Simulation summary

CsRbSnBr6 (F-43m) was studied in LDA, where its effective mass of electrons equals 0.24 m_e.

Within HSE06, orthorhombic Ba<sub>3</sub>CaSe<sub>4</sub> (Cmmm) (remark: doubtful) is found to have an effective mass of electrons of 0.41 m_e.

Within PBEsol, tetragonal Al<sub>2</sub>BP<sub>2</sub>As (I-4m2) is found to have an effective mass of electrons of 0.31 m_e.

tetragonal GaAl<sub>4</sub>N<sub>5</sub> (I-4) was studied in LDA (remark: doubtful), where its effective mass of electrons equals 0.37 m_e.

A two-dimensional structure of monoclinic Bi<sub>2</sub>STeI<sub>2</sub> (Pm) (3 monolayers) was studied in rVV10, where its effective mass of electrons equals 0.22 m_e.

Within LDA, CdInPSe (R3m) (remark: doubtful: the gap is so narrow that the bands may be inverted) is found to have an effective mass of electrons of 0.03 m_e.

A sheet of In7GaSe8 (Cm) (1 layer) was studied in N12, where its effective mass of electrons equals 0.18 m_e.

InGa2AlO6 (R-3) was studied in LDA, where its effective mass of electrons equals 0.26 m_e.

A two-dimensional structure of triclinic Re<sub>2</sub>SSe<sub>2</sub>Te (P-1) (1-layer-thick film) was studied in HISS, where its effective mass of electrons equals 2.71 m_e.

Within MGGAC, monoclinic BiAs<sub>2</sub>SbSe<sub>2</sub>Te<sub>4</sub> (Pm) is found to have an effective mass of electrons of 0.36 m_e.

monoclinic Li<sub>10</sub>CuAgO<sub>8</sub> (C2/m) was studied in LDA, where its effective mass of electrons equals 1.20 m_e.

Within r²SCAN+D3(BJ), Ga5P4Sb (I-4) (remark: doubtful) is found to have an effective mass of electrons of 0.30 m_e.

monoclinic Hf<sub>2</sub>S<sub>3</sub>Se (Pm) was studied in HISS+SOC, where its effective mass of electrons equals 0.55 m_e.

Within PBEsol, Al6PSb5 (Pmm2) is found to have an effective mass of electrons of 0.22 m_e.

Within r2SCAN, triclinic SrAs<sub>2</sub>Se<sub>3</sub>S (P1) is found to have an effective mass of electrons of 0.31 m_e.

Within r2SCAN, monoclinic K<sub>2</sub>SrZn<sub>2</sub>S<sub>4</sub> (C2/m) is found to have an effective mass of electrons of 0.31 m_e.